DFT results

| Crystal | Space group | Theory | Bulk modulus [GPa] |
|---|---|---|---|
| Ca2 Ge4 Mn1 Ni3 | P-4m2, #115 | r²SCAN | 96 |
| Al4 Ga1 Zn7 | P-3m1, #164 | r²SCAN | 86 |
| Ga4 Hg1 P4 Se1 | R3m, #160 | r²SCAN | 79 |
| Ca1 La2 Se4 | Fd-3m, #227 | r2SCAN+rVV10 | 47 |
| Mn1 S10 Ti5 | P-3m1, #164 | r2SCAN+rVV10 | 44 |
| LiTbO2 | Pnma | r²SCAN | 127 |
| rubidium dodecahydro-closo-dodecaborate (Rb2B12H12) | Fm-3, #202 | r²SCAN | 12 |
| La2ScAlS6 | P21/c | r²SCAN | 83 |
| Cu1 S2 Y1 | P2/m, #10 | r²SCAN | 71 |
| Hf1 Mg1 Rh1 Ru1 | F-43m, #216 | r²SCAN | 171 |
| Fe4Ge | P-1 | r²SCAN | 167 |
| Al1 Hf1 Ti1 | P63/mmc, #194 | r²SCAN | 119 |
| Mn4 Sn7 Tm4 | I4/mmm, #139 | r²SCAN | 71 |
| Y2Ir6B | Fm-3m | r²SCAN | 239 |
| Ga1 Ti2 V1 | Ama2, #40 | r²SCAN | 122 |
| Ga3 Mg3 Ni1 Pd2 | P-62m, #189 | r²SCAN | 98 |
| SrLaPd2Sb2 | P-3m1 | r2SCAN+rVV10 | 73 |
| Ca2NF | I41/amd | r²SCAN | 75 |
| Ga2 Ir3 V1 | P4/mmm, #123 | r²SCAN | 254 |
| As2 Co1 Mn3 | P-4m2, #115 | r²SCAN | 94 |
| Ni1 Pd4 Ti5 | P4/mmm, #123 | r²SCAN | 162 |
| Eu1 S2 Tl1 | R-3m, #166 | r2SCAN+rVV10 | 45 |
| Ba3SeS2 | Immm | r2SCAN+rVV10 | 44 |
| Rh6 W1 Zr1 | P4/mmm, #123 | r²SCAN | 266 |